Computed values

Q: What does PBEsol give for Ga4Al3SbAs6 in #160 ([11-20]–[0001] shear strain: +0.75%)?
A: The energy relative to the unstrained cell is 0.138 meV/atom and the shear stress is 0.253 GPa.

Task: estimate the PBEsol result for Mg2Ga in #190 (at 2 GPa) (remark: doubtful).
Answer: lattice constant a 7.591 Å, lattice constant c 6.829 Å and shortest distance from Ga to its first shell of neighbours 2.705 Å
In the lab, Mg2Ga (hexagonal, P-62c) at ambient pressure shows a = 7.794, c = 6.893 Å.

Q: What does optB88-vdW give for BaCuGe2 in #166 (remark: doubtful: it includes the strain energy of another functional's geometry)?
A: The formation energy is -0.4 eV per atom.

Q: What does PET-OMAD-S (machine-learned potential) give for Nb3Ta2Mo2 in R-3m?
A: The formation energy is -0.1 eV per atom.

Task: estimate the r²SCAN result for BGa3Al3Sb7 in #160.
Answer: volume 28 Å³ per atom

Q: What does HSE06 give for pyrite PtN2 (-0.8% (001) biaxial strain) (remark: doubtful)?
A: The mean electron effective mass is 0.58 electron masses.

Task: estimate the r²SCAN result for CdZn4Se3Te2 in Cm (-0.8% biaxial strain in the (001) plane).
Answer: mean electron effective mass 0.11 electron masses

Task: estimate the PET-OMat-S (machine-learned potential) result for BeCu4S5 in R3m.
Answer: shear modulus (Hill average) 20.16 GPa, Young's modulus (Hill average) 56.01 GPa, elastic constant C11 110.0 GPa, elastic constant C12 64.06 GPa, elastic constant C13 69.99 GPa and elastic constant C33 134.5 GPa

Task: estimate the HSE06 result for Sc4Mn2Fe2Si3Ge in #6 (+3% (010) biaxial strain).
Answer: density of states within about 0.4 eV of the Fermi level 0.327 states/eV per atom, spin polarisation near the Fermi level -34.47 % and largest spin moment on one atom 3.968 μB

Task: estimate the evGW0@r²SCAN result for MgGeTeO6 in #149.
Answer: calculated smallest direct gap 6.186 eV

Task: estimate the B3PW91 result for Ca2HfO4 in #139.
Answer: volume 14 Å³ per atom

Task: estimate the PBEsol result for K2MnGeF6 in #148 (120° magnetic spiral).
Answer: mean distance to the nearest neighbour 2.225 Å